With GGA-PBEsol, we obtain for CdAg2SiSe3Te in Cm ((100) in-plane biaxial strain of -3%) an energy relative to the unstrained cell of 9.299 meV/atom and a mean in-plane stress, positive in tension of -1.807 GPa.

Calculations on wurtzite zinc monosulfide in P63mc ((10-10) in-plane biaxial strain of +2%) with Stillinger-Weber (force field) yield an energy relative to the unstrained cell of 4.515 meV/atom and a mean in-plane stress, positive in tension of 1.818 GPa.

Calculations on Pb3Sn3S2Se4 in C2 ((010) in-plane biaxial strain of +0.5%) with r2SCAN+SOC yield an energy relative to the unstrained cell of 0.409 meV/atom and a mean in-plane stress, positive in tension of 0.461 GPa.

Calculations on ZnN6 in P21/c (under biaxial strain of +1.5% in the (100) plane, other dimensions fixed) with r2SCAN+rVV10 yield an energy relative to the unstrained cell of 0.996 meV/atom and a mean in-plane stress, positive in tension of 0.745 GPa.

Calculations on Ge5Si3 in Cm ((010) in-plane biaxial strain of +1%) with LDA yield an energy relative to the unstrained cell of 2.379 meV/atom and a mean in-plane stress, positive in tension of 1.798 GPa.

With r2SCAN+D3(BJ), we obtain for Ga2Au2Te3Se in C2 ((001) in-plane biaxial strain of -3.6%) an energy relative to the unstrained cell of 17.64 meV/atom and a mean in-plane stress, positive in tension of -2.858 GPa.

Calculations on alpha-diarsenic triselenide (-3% uniaxial strain parallel to [001]) with r2SCAN+D3(BJ) yield an energy relative to the unstrained cell of 5.920 meV/atom and a uniaxial stress, positive in tension of -2.304 GPa.

With r2SCAN+rVV10, we obtain for WSTe in R3m (+1% biaxial strain in the (0001) plane) an energy relative to the unstrained cell of 2.851 meV/atom and a mean in-plane stress, positive in tension of 2.116 GPa.

With PET-OMAD-S+D3(BJ) (machine-learned potential), we obtain for epsilon-InSe in P-6m2 (+1.12% shear strain between [1-100] and [0001]) an energy relative to the unstrained cell of 0.183 meV/atom and a shear stress of 0.181 GPa.

With LDA, we obtain for lithium indium ditelluride in P-3m1 (-1.5% uniaxial strain parallel to [11-20]) an energy relative to the unstrained cell of 1.141 meV/atom and a uniaxial stress, positive in tension of -0.912 GPa.

Calculations on ZrGeSb in P4/nmm (+2% uniaxial strain parallel to [001]) with SevenNet-l3i5 (machine-learned potential) yield an energy relative to the unstrained cell of 3.521 meV/atom and a uniaxial stress, positive in tension of 2.590 GPa.

Calculations on ZnHg2CdTeS3 in Amm2 (strained +2.25% in shear between [010] and [001]) with GAM yield an energy relative to the unstrained cell of 1.154 meV/atom and a shear stress of 0.567 GPa.